{"compound": "HfPtS4", "space_group": "P2/m", "system": "uniaxial [001] strain of -4.5%", "method": "PBE+D3(BJ)", "directionally averaged hole effective mass (harmonic mean) [m0]": 0.529, "E_strain [meV per atom]": 12.59, "uniaxial stress σ (positive in tension) [GPa]": -4.440}
{"compound": "ordered Sn0.2Si0.8C", "space_group": "Imm2", "system": "under biaxial strain of -0.5% in the (001) plane", "method": "LDA", "directionally averaged hole effective mass (harmonic mean) [m0]": 0.587}
{"compound": "In2GaAl3N6", "space_group": "P31m", "system": "+1.2% uniaxial strain along [0001]", "method": "RPBE", "directionally averaged hole effective mass (harmonic mean) [m0]": 0.470}
{"compound": "CdZn5S5Se", "space_group": "P3m1", "method": "revPBE+D3(BJ)", "directionally averaged hole effective mass (harmonic mean) [m0]": 0.435}
{"compound": "Pb2TiSnO6", "space_group": "P4/mmm", "method": "PBEsol+U", "directionally averaged hole effective mass (harmonic mean) [m0]": 0.476}
{"compound": "YInGaN3", "space_group": "Imm2", "method": "PBE", "remark": "doubtful", "directionally averaged hole effective mass (harmonic mean) [m0]": 0.493}
{"compound": "Hf5SiN8", "space_group": "I-4", "method": "mBJ", "directionally averaged hole effective mass (harmonic mean) [m0]": 6.364}
{"compound": "GaAlO3", "space_group": "R3c", "system": "+1% biaxial strain in the (0001) plane, other dimensions held", "method": "r2SCAN", "directionally averaged hole effective mass (harmonic mean) [m0]": 1.586}
{"compound": "α-Li2O", "system": "at p = 3 GPa", "method": "r2SCAN", "remark": "doubtful", "directionally averaged hole effective mass (harmonic mean) [m0]": 1.416}
{"compound": "GeSi2C3", "space_group": "P6_3mc", "system": "ε_biax = -2.4% in the (11-20) plane, all other strains zero", "method": "GLLB-SC", "directionally averaged hole effective mass (harmonic mean) [m0]": 0.605}
{"compound": "LiOH", "space_group": "P4/nmm", "system": "under biaxial strain of +1% in the (001) plane", "method": "PBE+D3(BJ)", "directionally averaged hole effective mass (harmonic mean) [m0]": 1.801, "E_strain [meV per atom]": 0.247, "half-trace of the in-plane stress tensor (compression negative) [GPa]": 0.758}
{"compound": "In2AlGaP2As2", "space_group": "Fmm2", "method": "PBEsol", "directionally averaged hole effective mass (harmonic mean) [m0]": 0.131}
{"compound": "MnBiS3", "space_group": "C2/m", "method": "rev-vdW-DF2", "remark": "doubtful", "directionally averaged hole effective mass (harmonic mean) [m0]": 0.901}
{"compound": "ZrOS", "space_group": "F-43m", "method": "LDA", "directionally averaged hole effective mass (harmonic mean) [m0]": 0.578}
{"compound": "SnBeS2", "space_group": "P-6m2", "method": "r²SCAN+rVV10+SOC", "remark": "doubtful", "directionally averaged hole effective mass (harmonic mean) [m0]": 1.670}
{"compound": "In2GeSiO7", "space_group": "Cm", "method": "PBE+rVV10L", "directionally averaged hole effective mass (harmonic mean) [m0]": 1.978}